DFT results

rutile GeO2 (space group P42/mnm), vacancy of O next to a vacancy of O, charge +1, spin 1/2, about C2h symmetry, nucleus: Ge with 4 O at 1.86 to 1.97 Å, with the most spin, mean of 2 alike / PBEsol on HSE06 geometries / germanium-73 quadrupole coupling constant (QCC): 49.7 MHz / site spin magnetisation (Voronoi-cell integration): 0.236 electrons